compound & symmetry & theory & result \\
\hline
hexagonal FeInO$_{3}$ & - & r2SCAN+U & maximum integrated spin magnetization within an atomic sphere 3.84 μ_B \\
Au$_{2}$GeTe$_{3}$ & Cmc2$_{1}$, no. 36 & r2SCAN+rVV10 & average partial charge on gold by Bader partitioning -0.26 e; average partial charge on germanium by Bader partitioning 0.40 e; average partial charge on tellurium by Bader partitioning 0.04 e \\